Simulation summary

Cd3ZnSe4 (space group P-43m) / DFT-PBEsol / mass density 5.593 g/cm³ / average nearest-neighbor distance ⟨dNN⟩ 2.525 Å / cell parameter a 5.975 Å / mean Se-site bond distance (CN = 4) 2.589 Å
Pd3Co3Ni (space group I4mm) / DFT-PBEsol / mass density 10.68 g/cm³ / average nearest-neighbor distance ⟨dNN⟩ 2.493 Å / cell parameter a 2.625 Å / c-axis lattice parameter 25.02 Å / average distance from the Pd site to its first coordination shell 2.759 Å